{"formula": "Sc2WO6", "sg": "P321, No. 150", "xc": "DFT (r2SCAN)", "cohesive energy including spin-orbit coupling [eV/atom]": 6.83}
{"formula": "WO3", "sg": "Pbcn, No. 60", "xc": "DFT (r2SCAN)", "cohesive energy including spin-orbit coupling [eV/atom]": 6.33, "expt.": "WO3 (P21/c): cohesive energy 2439.8 kJ/mol (enthalpy of atomisation at 298.15 K)"}
{"formula": "orthorhombic NaTaO3", "sg": "Pnma", "xc": "DFT (r2SCAN)", "cohesive energy including spin-orbit coupling [eV/atom]": 6.32}
{"formula": "CaIrO3", "sg": "Pnma, No. 62", "xc": "DFT (r2SCAN)", "cohesive energy including spin-orbit coupling [eV/atom]": 5.29}
{"formula": "Lu6WO12", "sg": "R-3", "xc": "DFT (r2SCAN)", "cohesive energy including spin-orbit coupling [eV/atom]": 7.10}
{"formula": "CaHfN2", "sg": "R-3m", "xc": "DFT (r2SCAN)", "cohesive energy including spin-orbit coupling [eV/atom]": 6.24}
{"formula": "Ca2HfS4", "sg": "Cmmm, No. 65", "xc": "DFT (r2SCAN)", "cohesive energy including spin-orbit coupling [eV/atom]": 5.31}
{"formula": "MgPt(BO3)2", "sg": "R-3, No. 148", "xc": "DFT (r2SCAN)", "cohesive energy including spin-orbit coupling [eV/atom]": 5.76}